Task: estimate the DFT-HSE06 result for TiVSi<sub>2</sub> (space group Pmc2<sub>1</sub>).
Answer: theoretical band gap 0.00 eV

Q: What does TM give for NaLaVO<sub>4</sub> (space group P4/nmm) (-0.75% uniaxial strain parallel to [001]) (remark: not the ground state)?
A: The theoretical band gap is 0.15 eV.

As measured, unstrained O8 P2 Sr1 Ti1 (phase not stated) has an optical gap of 3.6 eV (UV absorption edge, UV-Vis absorption).
Task: estimate the rSCAN result for O8 P2 Sr1 Ti1 (space group No. 12) (keeping the SrHfP2O8 lattice).
Answer: theoretical band gap 2.85 eV

Task: estimate the DFT-HSE06 result for SrRuRhAs<sub>2</sub> (space group I-4m2).
Answer: theoretical band gap 0.00 eV

Task: estimate the DFT (LDA) result for K<sub>3</sub>Na<sub>6</sub>As<sub>2</sub>P (space group Immm) (biaxial ε<sub>∥</sub> = -1.5%, (010) plane).
Answer: theoretical band gap 0.53 eV

Task: estimate the DFT-HSE06 result for ZrTiPd (space group P4/nmm) (biaxial ε<sub>∥</sub> = +0.8%, (001) plane).
Answer: theoretical band gap 0.00 eV

Q: What does DFT-r2SCAN give for Li<sub>4</sub>CaAs<sub>2</sub> (space group R-3m)?
A: The theoretical band gap is 1.36 eV.

Q: What does DFT-HSE06 give for NbCo<sub>2</sub>Cu (space group Immm)?
A: The theoretical band gap is 0.00 eV.

Measurements on unstrained PbO2 (β, P42/mnm) find an optical gap of 1.7 eV.
Task: estimate the MVS result for PbO2 (space group I41/amd) (-3% biaxial strain in the (100) plane).
Answer: theoretical band gap 0.98 eV

Task: estimate the DD-RSH-CAM result for RbKMg<sub>2</sub>Sb<sub>2</sub> (space group P4mm).
Answer: theoretical band gap 1.84 eV

Task: estimate the PBEsol0 result for InGa4PAs4 (space group Cm).
Answer: theoretical band gap 1.95 eV

Q: What does DFT-HSE06 give for GeSn4C (space group Cm) (at 3 GPa)?
A: The theoretical band gap is 0.00 eV.